Simulation summary

DFT (r2SCAN) run on Ac3N2 (space group R-3m), (01-18) surface finished: work function = 2.37 eV
DFT (r2SCAN) run on Pd5Ga3 (space group Pbam) finished: net magnetic moment = 0.00 μB/atom
hybrid DFT (HSE06) run on RaGe4O9 (space group P321) finished: calculated band gap = 5.02 eV
DFT (r2SCAN) run on YRhGa3Ge (space group Cmcm), (112) surface finished: surface energy = 1.03 J/m2